Computed values

hybrid organosilica glass (SiCOH) with CH2 substituted for one in four bridging oxygens (simulation cell Si32C16O48H32), reaction Si-O + CH3OH → Si-OCH3 + H-O of one molecule with one Si-O bond, at one 1.64 Å bond picked for a low transition state, with the attacked Si bonded to 3 O and 1 C, and the leaving O to 2 Si at an angle of 131° to the bond, at the transition state / r2SCAN+rVV10 (remark: the glass is a bond-switching model; the highest of 2 saddles) / net charge on the attacked Si by Bader partitioning: 3.14 e / AIM charge on the departing oxygen atom: -1.54 e / net Bader charge on the reacting molecule's O: -1.34 e / Bader charge on the transferred H atom: 0.66 e
MgZnSe2 [P-4m2, #115], La on the Zn site, an ordered alloy, in the growth that favours it most, with chemical potentials relative to the elements of -3.4 eV for La and -0.01 eV for Zn / r2SCAN+rVV10 with HSE06 band edges (remark: not converged with the cell's size; not checked against measurements) / ΔE_f(q = +1) with the Fermi energy at the VBM: -0.16 eV / ΔE_f(q = -1) with the Fermi energy at the VBM: 5.81 eV / defect formation energy at mid-gap: 1.31 eV